Computed values

Cd2HgSeTe2 [Cm]
functional: DFT-PBEsol
lowest optical phonon at the zone centre (negative if imaginary): 26.78 cm⁻¹

Ti2In [P6_3/mmc]
functional: HISS
lowest optical phonon at the zone centre (negative if imaginary): 76.87 cm⁻¹

BaCuSn3 [I4mm]
functional: MACE-MPA-0 (machine-learned potential)
lowest optical phonon at the zone centre (negative if imaginary): 57.88 cm⁻¹

Pb2MgN6C6O6 [R-3]
functional: DFT-HSE06
lowest optical phonon at the zone centre (negative if imaginary): 52.36 cm⁻¹

SnSc4S7 [P-3m1]
functional: rVV10
lowest optical phonon at the zone centre (negative if imaginary): 19.64 cm⁻¹

MgNiCuZn [F-43m], at 5 GPa
functional: DFT-r2SCAN
lowest optical phonon at the zone centre (negative if imaginary): 155.4 cm⁻¹

B1 zirconium monocarbide, (110) in-plane biaxial strain of +3%, no out-of-plane cell relaxation
functional: DFT-HSE06
lowest optical phonon at the zone centre (negative if imaginary): 328.3 cm⁻¹

CoNi3Ag2 [P2/m], constrained to the CoNi3Cu2 lattice
functional: MACE-MPA-0 (machine-learned potential)
lowest optical phonon at the zone centre (negative if imaginary): 91.43 cm⁻¹